* Fe2PtPd [P4/mmm], (110) surface, 5.7 Å film: HSE06 hybrid DFT (remark: doubtful: the run may have ended in a false, metastable or unconverged electronic or spin state) electronic DOS in a window of about ±0.2 eV centered on the Fermi energy 0.338 states/eV per atom, DOS spin polarization near E_F -29.47 %, largest local spin magnetic moment μ_spin 3.602 μ_B
* InAuZrTe₃, (010)-oriented film, about 8 Å thick (on the ordered crystal's own axes): r2SCAN meta-GGA vacuum work function 4.0 eV
* NiAgCu2In2 [P3m1]: SCAN+rVV10 electronic DOS in a window of about ±0.4 eV centered on the Fermi energy 0.337 states/eV per atom
* La₃Pt₂Si₄ [C2/m], (001) surface, 8.3 Å film: OFR2 vacuum work function 3.5 eV
* YMnFeSi2 [I-4m2], (100) surface, 7.7 Å film: HSE06 hybrid DFT electronic DOS in a window of about ±0.2 eV centered on the Fermi energy 0.387 states/eV per atom, DOS spin polarization near E_F 19.19 %, largest local spin magnetic moment μ_spin 3.689 μ_B
* Co₄Ni, (110)-oriented film, about 8 Å thick ({210} on the underlying cubic axes), with Ru for the outermost Co: r2SCAN meta-GGA vacuum work function 4.2 eV
* TiCoNi₂Al₄ [P4/mmm], Nb_Ti center, 1 in 4: MS0 (remark: doubtful: it includes the strain energy of another functional's geometry) substitution energy 0.4 eV
* Pd3AgSe6 [R3]: r2SCAN-L (remark: doubtful) electronic DOS in a window of about ±0.4 eV centered on the Fermi energy 0.477 states/eV per atom